DFT results

tetragonal La4Mn3Sb8 (#121) was studied in r2SCAN+rVV10, where its magnetic moment per atom equals 0.3 Bohr magnetons per atom.
trigonal Na2BaCoV2O8 (#147) was studied in r2SCAN+U, where its magnetic moment per atom equals 0.2 Bohr magnetons per atom.